DFT results

| Compound | Space group | Case | Method | Magnetic moment per atom [Bohr magnetons per atom] |
|---|---|---|---|---|
| Fe₂B | No. 140 | (100) surface plane, 5.0 Å thick film | GGA-PBEsol | 1.31 |
| Rb₂NiCl₅ | No. 107 | (100) surface plane, 17.6 Å thick film | GGA-PBEsol | 0.12 |